compound; symmetry; system; theory; remark; result
clean (111) surface of rhodium; -; "band of the up-and-down vibration of H bonded to three Rh (mixed with the in-plane vibration of H bonded to three Rh; 3 modes per cell) at the reacting site before the step SiH3* → SiH2* + H* (earlier: SiH4 dissociates at its bond to H), 1.0 nm² surface cell"; GGA-PBEsol; "such values missed their lab check in r2SCAN+rVV10; two H had left the Si atom beforehand, which the equation doesn't show"; harmonic wavenumber (intensity-weighted mean) 1228 cm-1
reaction Ni(iPr-amd)2* → Ni(iPr-amd)* + iPr-amd* on Al/Ni-terminated NiAl(110) precovered with 12.2 Al per nm²; -; 1.64 nm² cell, iPr-amd: N,N'-diisopropylacetamidinate; RPBE//rev-vdW-DF2; "the saddle has no imaginary mode on a rigid slab; the surface itself rearranges; the clean surface was searched harder than the layer; it binds differently on the clean surface"; energy of the transition state less that on the clean surface, both relative to the gas -1.65 eV
NbAl3; I4/mmm; Hf on Al's site, the lowest of the inequivalent sites, rich limits set by the pure elements or spontaneous vacancies, ignoring other compounds; optB86b-vdW on r2SCAN geometries; not checked against measurements; "solution energy (Nb-rich, Hf from bulk Hf) 0.28 eV; solution energy (Al-rich, Hf from bulk Hf) 0.84 eV"
C2 Si1 Ti3; No. 194; V_Si–H complex; r2SCAN meta-GGA; not checked against measurements; "log10 of the vacancies per host atom needed to trap half of the H (100 °C) -16.4; log10 of the vacancies per host atom needed to trap half of the H (400 °C) -9.2; log10 of the vacancies per host atom needed to trap half of the H (800 °C) -5.8"